DFT results

With hybrid DFT (HSE06), we obtain for chromium on the titanium site (CrTi) in anatase titanium dioxide in I4_1/amd, no. 141 (charge +1, spin 1/2, about Cs symmetry, nucleus: Ti with 6 O at 1.87 to 2.02 Å, 3.0 Å from the atom with the most spin, mean of 2 alike) (remark: hardly checked against measurements for such a metal) an isotropic ⁴⁷Ti hyperfine coupling a of -6.69 MHz and an axial ⁴⁷Ti hyperfine coupling b (A∥ = a + 2b) of -0.59 MHz.

With DD-PBE0 on HSE06 geometries, we obtain for cadmium on the titanium site (CdTi) in tetragonal strontium titanate (charge -1, spin 1/2, about C1 symmetry, nucleus: Ti with 6 O at 1.87 to 2.05 Å, 2.02 Å from the atom with the most spin) (remark: this charge is never the stable one; some of the distortion may be the host's own) an isotropic ⁴⁷Ti hyperfine coupling a of 4.10 MHz, an axial ⁴⁷Ti hyperfine coupling b (A∥ = a + 2b) of 0.15 MHz, a quadrupole coupling eQVzz/h of ⁴⁷Ti of -26.3 MHz and a net spin on the atom (in its Voronoi cell) of -0.027 electrons.